{"formula": "PrEu2", "sg": "I4/mmm", "xc": "r2SCAN meta-GGA", "density [g/cm^3]": 6.14, "energy above the lowest-energy combination of other phases [meV atom⁻¹]": 8, "density of states at the Fermi level [per eV per atom]": 1.29}